DFT results

With transition-state theory on rev-vdW-DF2//r2SCAN+rVV10, we obtain for the etch step (*CH2)2(*O)SiF + H(g) → (*CH2)(*O)SiHF + *CH2• (H• breaking the Si-C back bond, from the Si side; CH2 in place of two of the site's O neighbours) on hydroxylated α-cristobalite SiO2(101) surface with a single-silanol density of 4.9 OH/nm² (1.63 nm^2 surface supercell) (remark: r2SCAN+rVV10 missed its lab check on barriers; semilocal DFT tends to lower or remove radicals' barriers) a log10 of the rate of passing over the activation barrier in s⁻¹ per available site, gas reactant at 1 Torr, 25 °C of -4.9, a log10 of the rate of passing over the activation barrier in s⁻¹ per available site, gas reactant at 1 Torr, 250 °C of -0.8 and a log10 of the rate of passing over the activation barrier in s⁻¹ per available site, gas reactant at 1 Torr, 600 °C of 1.3.

Calculations on the reaction Si2H6(g) + H* → SiH3* + SiH4(g) (exchange with a surface group; the molecule's Si atom gives one of its own H atoms to the leaving group, and takes the surface's) at a surface Si atom on H/Si(001)-(2×1) (periodic surface cell, 2.36 nm²) with transition-state theory on HSE06-D3(BJ)//r2SCAN+rVV10 (remark: not checked against measurements) yield a log10 of the gas-surface reaction rate in s⁻¹ per free site at a reactant gas pressure of 1 Torr and 400 °C of -8.1, a log10 of the gas-surface reaction rate in s⁻¹ per free site at a reactant gas pressure of 1 Torr and 600 °C of -5.6, a log10 of the gas-surface reaction rate in s⁻¹ per free site at a reactant gas pressure of 1 Torr and 800 °C of -4.0, a log10 of the gas-surface reaction rate in s⁻¹ per free site at a reactant gas pressure of 1 Torr and 1000 °C of -2.9, a log10(k/s⁻¹) from the adsorbed state at 400 °C of -1.2 and a log10(k/s⁻¹) from the adsorbed state at 600 °C of 2.0.